DFT results

r2SCAN gives the CaGaRhSr (11-20) surface [R3m, #160] (4.3 Å film) a γ_surf of 0.67 J/m^2.

r2SCAN gives the AgPd6Zn2 (001) surface [Fmmm, #69] (12.0 Å film) a γ_surf of 1.62 J/m^2.

MACE-MPA-0 (machine-learned potential) gives the Pd5Se (100) surface [C2/m, #12] (3.8 Å film) a γ_surf of 1.32 J/m^2.

HISS gives the (10-10) surface of MnCoGe [P63/mmc] (13.9 Å film) (remark: doubtful: it includes the strain energy of another functional's geometry) a γ_surf of 1.28 J/m^2.

HSE06 gives the (001) surface of RuSeTe [P213] (12.3 Å film) a γ_surf of 0.99 J/m^2.

HSE12s gives the GeO4Ra2 (001) surface [I4/mmm, #139] (6.7 Å film) (remark: doubtful: it includes the strain energy of another functional's geometry) a γ_surf of 0.21 J/m^2.

rMS-RPBEl gives the As2PdY2 (11-20) surface [P63mc, #186] (4.2 Å film) (remark: doubtful: it includes the strain energy of another functional's geometry) a γ_surf of 1.06 J/m^2.

PBEsol predicts that the CMgTi2 (11-20) surface [R-3m, #166] (6.1 Å film) has a γ_surf of 2.29 J/m^2.

r2SCAN gives the Al5CuIr4 (101) surface [P4/mmm, #123] (8.8 Å film) a γ_surf of 2.85 J/m^2.

r2SCAN+rVV10 gives the Mg4NiO5 (100) surface [C2/m, #12] (17.1 Å film) (remark: doubtful: it includes the strain energy of another functional's geometry) a γ_surf of 3.62 J/m^2.

PBEsol predicts that the CuNi2 (001) surface [I41/amd, #141] (10.5 Å film) has a γ_surf of 2.25 J/m^2.

r2SCAN predicts that the Cu2PS4 (101) surface [I-42m, #121] (13.8 Å film) has a γ_surf of 0.28 J/m^2.

PET-OMat-S (machine-learned potential) gives the (100) surface of MgPbS2 [C2/m] (5.6 Å film) a γ_surf of 0.11 J/m^2.

r2SCAN+rVV10 gives the (110) surface of V4MoMn5 [P4/mmm] (6.0 Å film) (remark: doubtful: it includes the strain energy of another functional's geometry) a γ_surf of 2.59 J/m^2.

HSE06 gives the AuMg4Pd5 (110) surface [P4/mmm, #123] (9.1 Å film) (remark: doubtful: it includes the strain energy of another functional's geometry) a γ_surf of 1.10 J/m^2.

MACE-MPA-0 (machine-learned potential) predicts that the CdMgSe3Zn (10-10) surface [P63mc, #186] (7.2 Å film) has a γ_surf of 0.28 J/m^2.

r2SCAN predicts that the (100) surface of Au2In [Cmc21] (6.6 Å film) (remark: doubtful: it includes the strain energy of another functional's geometry) has a γ_surf of 0.81 J/m^2.

HSE06 predicts that the CTa2 (10-10) surface [P-31m, #162] (12.4 Å film) (remark: doubtful: it includes the strain energy of another functional's geometry) has a γ_surf of 3.61 J/m^2.

r2SCAN+SOC gives the CdHRb2Sb (010) surface [P21/m, #11] (7.1 Å film) (remark: doubtful: it includes the strain energy of another functional's geometry) a γ_surf of 0.31 J/m^2.

r2SCAN gives the (010) surface of CdNiF4 [Cmmm] (10.4 Å film) a γ_surf of 0.58 J/m^2.

HISS gives the Ir3Ti4 (010) surface [P-1, #2] (11.5 Å film) (remark: doubtful: it includes the strain energy of another functional's geometry) a γ_surf of 2.24 J/m^2.

r2SCAN gives the Ge2Ti2V (101) surface [P4/mbm, #127] (9.3 Å film) a γ_surf of 2.20 J/m^2.

PBEsol gives the MgS4Y8 (101) surface [I4/m, #87] (7.3 Å film) a γ_surf of 1.21 J/m^2.

N12 gives the Ag2SrTe2 (10-11) surface [P-3m1, #164] (14.2 Å film) (remark: doubtful: it includes the strain energy of another functional's geometry) a γ_surf of 0.13 J/m^2.

optPBE-vdW predicts that the (11-20) surface of SrNiCuSi [R3m] (8.1 Å film) (remark: doubtful: it includes the strain energy of another functional's geometry) has a γ_surf of 1.13 J/m^2.

r2SCAN gives the CuInSn (100) surface [P4/nmm, #129] (11.2 Å film) a γ_surf of 0.65 J/m^2.

PBEsol predicts that the BiMgO3 (11-20) surface [R-3, #148] (8.4 Å film) has a γ_surf of 0.88 J/m^2.

r2SCAN gives the Hf2N4NbV (010) surface [Cm, #8] (4.7 Å film) a γ_surf of 2.77 J/m^2.

MACE-MPA-0 (machine-learned potential) predicts that the NiP2Zr2 (11-20) surface [P63/mmc, #194] (5.6 Å film) has a γ_surf of 1.80 J/m^2.

PET-OMat-S (machine-learned potential) predicts that the Ba2CrFO3 (100) surface [P4/nmm, #129] (3.9 Å film) has a γ_surf of 0.68 J/m^2.

PBEsol predicts that the (11-20) surface of CuPt-ordered InGaSb2 [R3m] (4.5 Å film) has a γ_surf of 0.40 J/m^2.

r2SCAN gives the Sc3Te4 (001) surface [C2/m, #12] (18.8 Å film) a γ_surf of 0.97 J/m^2.